Relaxed structures from a DFT study of Ge on B's site at the As core of the 30° Shockley partial in BAs (F-43m)

They can include metastable forms and reference structures, such as a clean host or a free molecule. Learned potentials proposed many of the starting structures, and made any amorphous part.

The defect in the dipole's cell (As288B287Ge, charge -1), relaxed in r2SCAN:
576
Lattice="18.0959 -16.6167 0.8433 17.1672 16.6167 -0.6945 0 0 13.5337" pbc="T T T"
As 10.556 7.959 -0.276
B 12.531 8.64 -0.173
B 24.262 8.65 -0.201
B 14.582 3.106 -0.068
As 14.531 5.179 -0.122
As 20.401 5.181 -0.092
B 16.486 5.867 -0.095
B 22.34 5.88 -0.134
As 16.467 7.939 -0.105
As 22.321 7.943 -0.14
B 18.422 8.626 -0.097
As 12.547 10.722 -0.149
As 18.428 10.698 -0.071
B 14.524 11.399 -0.083
B 20.381 11.386 -0.085
B 12.862 0.333 0.046
As 18.513 2.414 -0.025
B 20.447 3.112 -0.048
As 14.57 13.473 -0.014
As 20.411 13.46 -0.027
B 16.544 14.167 0.013
B 10.961 -2.499 0.226
B 22.658 -2.406 0.22
As 24.71 -5.85 0.374
B 9.046 -5.244 0.442
As 26.688 -3.016 0.42
As 7.092 -5.919 0.517
B 26.683 -5.128 0.467
As 9.025 -3.191 0.451
B 5.192 -2.471 0.63
B 28.708 -2.374 0.775
As 5.273 -0.375 0.763
B 3.365 0.341 0.829
As 34.762 -0.356 0.974
B 32.849 0.351 1.021
As 3.544 2.428 1.006
B 5.543 3.115 1.079
As 28.852 -0.295 1.158
As 5.591 5.192 1.153
B 29.114 3.184 1.299
As 29.14 5.232 1.327
B 7.575 5.864 1.303
As 9.572 2.556 1.403
B 25.253 5.914 1.448
B 9.566 8.664 1.383
As 27.181 2.523 1.49
B 11.603 3.096 1.536
As 11.566 5.18 1.481
As 23.323 5.195 1.544
As 13.518 7.947 1.536
As 25.242 7.961 1.458
Ge 9.546 0.21 1.599
As 21.437 2.422 1.644
B 23.361 3.129 1.584
As 17.471 5.172 1.607
B 13.532 5.87 1.55
B 19.416 5.862 1.6
As 19.394 7.928 1.591
B 15.484 8.63 1.583
B 21.338 8.614 1.566
As 15.494 10.705 1.61
As 21.332 10.672 1.591
B 17.457 11.392 1.631
B 21.537 0.35 1.726
As 15.578 2.408 1.651
B 17.521 3.103 1.654
As 17.494 13.467 1.694
B 19.45 14.161 1.69
B 17.747 -13.475 1.847
As 13.774 -0.371 1.785
As 19.607 -0.349 1.756
As 25.399 -0.293 1.752
B 15.694 0.336 1.758
As 15.789 -14.175 1.857
As 17.797 -11.404 1.908
B 19.76 -10.713 1.923
As 19.78 -8.638 1.948
B 15.869 -7.948 1.946
As 15.856 -5.881 1.932
B 17.802 -5.187 1.92
As 11.926 -3.151 1.942
As 17.759 -3.116 1.868
B 13.852 -2.443 1.878
B 19.702 -2.421 1.866
B 13.916 -10.702 1.961
As 13.923 -8.641 1.978
B 21.744 -7.948 1.989
As 21.739 -5.87 1.971
B 11.955 -5.219 1.989
B 23.701 -5.17 2.032
As 23.669 -3.091 1.962
B 25.621 -2.356 2.02
As 25.692 -8.654 2.131
B 10.03 -7.987 2.079
As 10.024 -5.942 2.091
As 27.678 -5.853 2.204
B 6.102 -5.273 2.237
B 8.019 -2.592 2.22
B 27.167 0.571 2.175
As 6.097 -3.23 2.289
B 29.664 -5.193 2.375
As 29.705 -3.113 2.452
B 31.708 -2.441 2.53
As 2.366 -0.359 2.505
B 0.451 0.347 2.548
B 6.136 0.32 2.517
As 31.899 -0.356 2.699
B 30.024 0.348 2.779
As 6.504 2.381 2.781
As 7.83 -0.659 2.87
As 30.08 2.451 2.931
B 28.171 5.92 3.041
B 8.54 3.049 3.08
B 26.208 3.287 3.142
As 8.559 5.155 3.057
As 26.208 5.291 3.137
B 10.549 5.851 3.142
As 10.551 7.952 3.111
B 22.343 5.871 3.249
As 22.32 7.93 3.243
B 12.527 8.637 3.214
B 24.265 8.616 3.183
As 12.542 10.723 3.239
As 12.613 2.384 3.286
As 24.327 2.459 3.28
B 14.568 3.095 3.314
B 20.452 3.107 3.334
As 14.523 5.171 3.263
As 20.404 5.175 3.291
B 16.481 5.861 3.289
As 16.463 7.934 3.279
B 18.418 8.622 3.287
As 18.422 10.693 3.314
B 14.519 11.398 3.305
B 20.372 11.379 3.3
B 18.622 0.341 3.441
B 24.363 0.369 3.39
As 18.518 2.412 3.357
As 14.561 13.474 3.378
As 20.393 13.451 3.36
B 16.534 14.166 3.405
As 18.695 -14.179 3.527
B 20.671 -13.479 3.55
B 16.77 -2.426 3.548
As 16.692 -0.354 3.46
As 22.48 -0.336 3.456
B 12.785 0.31 3.467
B 14.847 -13.467 3.577
As 14.881 -11.399 3.632
As 20.73 -11.406 3.616
B 16.831 -10.709 3.611
As 16.845 -8.639 3.633
B 18.798 -7.948 3.636
As 18.787 -5.876 3.621
B 14.876 -5.195 3.625
B 20.741 -5.185 3.642
As 14.836 -3.127 3.576
As 20.698 -3.113 3.585
B 22.644 -2.406 3.608
As 10.893 -0.456 3.597
B 22.707 -10.722 3.677
As 22.731 -8.639 3.697
B 12.949 -7.956 3.682
As 12.938 -5.897 3.673
B 10.944 -2.515 3.664
As 11.008 -8.654 3.752
B 24.705 -7.948 3.791
As 24.712 -5.852 3.758
B 9.053 -5.311 3.817
B 26.689 -5.136 3.849
As 9.038 -3.286 3.833
As 26.703 -3.03 3.797
As 7.09 -5.95 3.899
B 5.164 -2.474 4.018
B 27.228 0.566 3.999
B 28.735 -2.392 4.137
As 5.158 -0.366 4.174
B 3.288 0.353 4.238
As 34.739 -0.357 4.388
As 28.984 -0.319 4.419
B 32.82 0.349 4.435
As 3.528 2.434 4.397
B 5.539 3.112 4.467
As 5.587 5.191 4.539
B 29.133 3.191 4.65
As 27.213 2.514 4.72
As 29.147 5.235 4.702
B 7.571 5.866 4.7
B 9.564 8.663 4.77
As 9.634 2.339 4.858
B 11.598 3.077 4.932
As 11.559 5.16 4.868
As 23.32 5.195 4.938
B 13.526 5.86 4.934
B 25.251 5.912 4.863
As 13.515 7.939 4.919
As 25.242 7.957 4.866
B 21.342 8.617 4.947
As 25.526 -0.279 5.012
As 15.58 2.408 5.032
As 21.433 2.421 5.037
B 17.523 3.103 5.034
B 23.356 3.13 4.976
As 17.472 5.173 4.989
B 19.418 5.863 4.982
As 19.396 7.93 4.974
B 15.481 8.625 4.966
As 15.494 10.7 4.994
As 21.338 10.678 4.971
B 17.455 11.388 5.016
B 15.707 0.336 5.138
B 21.518 0.349 5.135
As 17.492 13.462 5.08
B 19.444 14.16 5.077
As 15.781 -14.176 5.249
B 17.741 -13.476 5.238
As 13.789 -0.367 5.164
As 19.597 -0.35 5.159
B 9.867 0.284 5.237
As 17.794 -11.404 5.294
B 13.92 -10.699 5.341
B 19.757 -10.712 5.31
As 19.78 -8.637 5.332
B 15.87 -7.947 5.33
As 15.856 -5.881 5.318
B 17.801 -5.187 5.305
As 11.933 -3.176 5.338
As 17.758 -3.117 5.254
As 23.682 -3.079 5.34
B 13.853 -2.443 5.262
B 19.699 -2.422 5.253
As 13.925 -8.64 5.362
B 21.745 -7.946 5.374
As 21.742 -5.866 5.354
B 11.961 -5.236 5.381
B 23.707 -5.164 5.413
B 25.646 -2.344 5.383
As 25.69 -8.655 5.519
B 10.033 -8.002 5.47
As 10.031 -5.965 5.479
B 8.062 -2.614 5.548
As 27.674 -5.852 5.591
B 6.112 -5.261 5.614
As 8.041 -0.585 5.628
As 6.113 -3.209 5.663
B 29.657 -5.187 5.765
As 29.692 -3.102 5.848
B 6.222 0.321 5.844
B 31.688 -2.434 5.923
As 2.35 -0.361 5.905
B 0.454 0.349 5.944
As 31.8 -0.343 6.116
B 29.853 0.382 6.202
As 6.528 2.385 6.158
As 30.029 2.464 6.323
As 8.572 5.134 6.427
B 28.178 5.902 6.427
B 8.571 3.022 6.454
B 26.27 3.116 6.515
As 26.244 5.198 6.516
B 10.551 5.85 6.523
As 10.553 7.948 6.493
As 14.529 5.175 6.646
B 22.339 5.877 6.633
As 22.321 7.939 6.627
B 12.528 8.634 6.595
B 24.261 8.641 6.565
As 12.545 10.718 6.619
B 24.515 0.382 6.739
As 12.633 2.397 6.67
As 18.513 2.413 6.742
As 24.35 2.441 6.655
B 14.581 3.103 6.699
B 20.447 3.111 6.718
As 20.401 5.179 6.675
B 16.485 5.865 6.672
As 16.466 7.937 6.663
B 18.422 8.625 6.671
As 18.427 10.696 6.697
B 14.521 11.396 6.685
B 20.379 11.385 6.681
As 20.406 13.457 6.739
As 16.683 -0.354 6.847
As 22.563 -0.336 6.817
B 12.806 0.326 6.832
B 18.606 0.341 6.829
As 14.567 13.471 6.756
B 16.538 14.165 6.786
As 18.699 -14.177 6.915
B 20.672 -13.474 6.94
B 16.767 -2.427 6.933
As 10.905 -0.388 6.908
B 14.823 -13.474 6.966
As 14.872 -11.403 7.017
As 20.73 -11.403 7.002
B 16.826 -10.712 6.996
As 16.843 -8.64 7.017
B 18.798 -7.948 7.02
As 18.79 -5.875 7.005
B 14.874 -5.197 7.01
B 20.745 -5.182 7.025
As 14.833 -3.127 6.961
As 20.706 -3.108 6.965
B 10.944 -2.477 7.019
B 22.658 -2.405 6.987
B 22.706 -10.722 7.063
As 11.005 -8.664 7.143
As 22.731 -8.639 7.082
B 12.949 -7.965 7.071
As 12.937 -5.905 7.062
As 24.709 -5.849 7.143
B 24.704 -7.945 7.175
B 9.057 -5.298 7.183
B 26.682 -5.128 7.235
As 9.05 -3.271 7.19
As 26.688 -3.016 7.187
As 7.094 -5.931 7.279
B 5.183 -2.471 7.393
B 28.707 -2.374 7.543
As 5.244 -0.37 7.53
B 3.343 0.346 7.599
As 34.748 -0.357 7.758
B 32.841 0.351 7.799
As 3.544 2.431 7.776
B 5.554 3.105 7.85
As 28.852 -0.295 7.927
As 5.594 5.186 7.919
B 29.114 3.183 8.07
As 29.14 5.231 8.099
B 7.58 5.856 8.072
B 9.566 8.662 8.149
As 9.649 2.358 8.239
As 11.566 5.169 8.249
B 25.254 5.916 8.217
As 25.242 7.964 8.227
As 27.18 2.523 8.259
B 11.608 3.09 8.312
As 23.324 5.197 8.312
B 13.531 5.866 8.317
As 13.518 7.945 8.303
B 15.484 8.63 8.35
B 21.346 8.626 8.331
As 15.583 2.411 8.417
As 21.438 2.423 8.411
B 17.525 3.106 8.42
B 23.362 3.13 8.351
As 17.474 5.176 8.374
B 19.42 5.867 8.367
As 19.4 7.935 8.358
As 15.496 10.706 8.378
As 21.347 10.689 8.354
B 17.46 11.394 8.399
As 8.072 -0.557 8.476
As 13.773 -0.362 8.549
As 19.613 -0.348 8.522
As 25.399 -0.293 8.52
B 9.893 0.304 8.539
B 15.697 0.339 8.522
B 21.54 0.351 8.492
As 17.5 13.468 8.463
B 19.46 14.164 8.458
As 15.786 -14.175 8.628
B 17.742 -13.474 8.62
As 17.761 -3.117 8.635
B 13.848 -2.437 8.645
B 19.704 -2.421 8.633
As 17.795 -11.403 8.678
B 13.917 -10.705 8.73
B 19.757 -10.71 8.694
As 13.925 -8.646 8.747
As 19.778 -8.637 8.716
B 15.87 -7.949 8.714
As 15.858 -5.882 8.7
As 21.738 -5.869 8.738
B 17.803 -5.187 8.687
As 11.921 -3.149 8.71
As 23.668 -3.089 8.729
B 21.742 -7.947 8.756
B 11.954 -5.217 8.757
B 23.7 -5.167 8.798
B 25.62 -2.355 8.787
As 25.694 -8.659 8.896
B 10.028 -7.979 8.854
As 10.02 -5.93 8.866
B 8.076 -2.547 8.873
B 27.166 0.571 8.944
As 27.677 -5.854 8.971
B 6.123 -5.244 8.996
As 6.139 -3.19 9.038
B 29.664 -5.193 9.142
As 29.704 -3.113 9.219
B 6.354 0.31 9.209
B 31.706 -2.442 9.299
As 2.388 -0.358 9.281
B 0.464 0.347 9.325
As 31.894 -0.356 9.472
As 6.556 2.38 9.536
B 30.021 0.348 9.551
As 30.079 2.45 9.701
B 8.58 3.037 9.832
As 8.577 5.145 9.805
B 28.168 5.927 9.812
B 26.208 3.29 9.91
As 26.208 5.294 9.906
B 10.555 5.858 9.904
As 10.555 7.955 9.876
B 24.27 8.636 9.949
As 24.327 2.46 10.047
As 14.53 5.178 10.029
B 22.347 5.879 10.016
As 16.469 7.94 10.045
As 22.326 7.942 10.01
B 12.529 8.64 9.979
As 12.544 10.724 10.005
As 12.63 2.402 10.051
As 18.521 2.415 10.124
B 14.58 3.105 10.083
B 20.455 3.111 10.101
As 20.407 5.18 10.058
B 16.486 5.867 10.055
B 18.424 8.629 10.053
As 18.433 10.701 10.079
B 14.521 11.4 10.072
B 20.388 11.392 10.064
As 14.565 13.475 10.145
As 20.425 13.465 10.12
As 10.841 -0.383 10.237
As 16.702 -0.353 10.218
As 22.481 -0.335 10.224
B 12.769 0.33 10.215
B 18.629 0.343 10.204
B 24.363 0.37 10.158
B 16.54 14.167 10.172
As 18.7 -14.178 10.296
B 14.846 -13.467 10.347
B 20.677 -13.48 10.319
As 14.838 -3.126 10.338
B 16.773 -2.425 10.313
As 14.881 -11.4 10.401
As 20.732 -11.406 10.383
B 16.83 -10.709 10.38
B 22.708 -10.722 10.441
As 16.845 -8.639 10.401
B 12.95 -7.958 10.448
B 18.798 -7.947 10.404
As 12.938 -5.901 10.434
As 18.788 -5.876 10.389
B 14.876 -5.195 10.39
B 20.741 -5.184 10.409
As 20.699 -3.112 10.352
B 10.933 -2.46 10.396
B 22.644 -2.405 10.375
As 11.004 -8.643 10.525
As 22.732 -8.638 10.462
As 24.711 -5.849 10.521
B 24.704 -7.942 10.551
B 9.038 -5.226 10.573
B 26.688 -5.135 10.614
As 9.014 -3.161 10.577
As 26.702 -3.03 10.564
As 7.098 -5.922 10.664
B 5.212 -2.463 10.775
B 27.226 0.566 10.768
B 28.734 -2.391 10.905
As 5.348 -0.375 10.9
B 3.415 0.34 10.965
As 34.749 -0.356 11.156
As 28.981 -0.319 11.188
B 32.826 0.349 11.204
As 3.557 2.427 11.151
B 5.556 3.109 11.219
As 5.595 5.192 11.295
B 29.132 3.192 11.417
B 7.574 5.882 11.439
As 27.212 2.515 11.488
As 29.146 5.236 11.468
B 9.565 8.669 11.532
As 9.634 2.372 11.609
As 11.565 5.173 11.632
B 25.252 5.921 11.629
As 25.241 7.97 11.631
B 11.602 3.093 11.691
B 23.356 3.133 11.742
As 23.321 5.2 11.704
B 13.532 5.867 11.7
B 19.422 5.869 11.748
As 13.52 7.945 11.685
As 19.401 7.937 11.74
B 15.486 8.63 11.732
B 21.348 8.629 11.714
As 21.349 10.693 11.738
As 25.524 -0.278 11.779
As 15.586 2.413 11.797
As 21.434 2.424 11.804
B 17.527 3.107 11.802
As 17.476 5.178 11.756
As 15.499 10.704 11.759
B 17.463 11.393 11.78
As 17.507 13.466 11.842
B 19.467 14.163 11.836
As 13.807 -0.362 11.899
As 19.598 -0.349 11.925
B 9.824 0.309 11.86
B 15.719 0.341 11.887
B 21.519 0.351 11.902
As 15.784 -14.176 12.017
B 17.744 -13.476 12.005
As 17.758 -3.116 12.02
B 13.853 -2.439 12.021
B 19.7 -2.421 12.02
As 17.796 -11.404 12.061
B 13.919 -10.698 12.108
B 19.76 -10.712 12.076
As 13.925 -8.639 12.128
As 19.781 -8.637 12.099
B 15.87 -7.947 12.097
B 21.746 -7.946 12.139
As 15.856 -5.88 12.083
As 21.743 -5.866 12.12
B 11.958 -5.229 12.129
B 17.801 -5.186 12.071
As 11.931 -3.173 12.07
As 23.682 -3.079 12.107
B 10.023 -7.965 12.236
As 10.012 -5.909 12.243
B 23.708 -5.163 12.179
B 25.646 -2.343 12.15
As 25.69 -8.645 12.272
B 8.067 -2.502 12.33
As 27.675 -5.848 12.356
B 6.126 -5.236 12.383
As 6.141 -3.179 12.433
B 29.658 -5.185 12.531
As 29.693 -3.101 12.614
As 2.413 -0.359 12.644
B 6.296 0.335 12.636
B 31.69 -2.434 12.688
As 8.139 -0.485 12.686
B 0.495 0.347 12.692
As 31.801 -0.342 12.881
As 6.525 2.406 12.922
B 29.853 0.382 12.968
As 30.03 2.464 13.088
B 8.541 3.106 13.168
As 8.561 5.187 13.165
B 28.177 5.907 13.188
B 26.269 3.118 13.281
As 26.243 5.201 13.28
B 10.552 5.865 13.282
As 11.015 -0.445 13.446
As 12.632 2.401 13.427
As 24.349 2.442 13.422
B 24.514 0.382 13.506
As 16.679 -0.354 13.61
As 22.562 -0.336 13.584
B 18.604 0.341 13.594
As 18.71 -14.179 13.674
B 14.824 -13.473 13.732
B 20.684 -13.481 13.696
As 14.832 -3.127 13.723
As 20.705 -3.108 13.733
B 16.766 -2.426 13.698
As 14.873 -11.402 13.783
As 20.736 -11.407 13.764
B 16.827 -10.711 13.762
B 22.711 -10.724 13.823
As 16.844 -8.64 13.784
As 22.733 -8.639 13.846
B 12.947 -7.959 13.833
B 18.799 -7.947 13.786
As 12.933 -5.898 13.82
As 18.79 -5.875 13.771
B 14.872 -5.195 13.774
B 20.745 -5.182 13.792
As 11.002 -8.655 13.9
B 24.705 -7.946 13.937
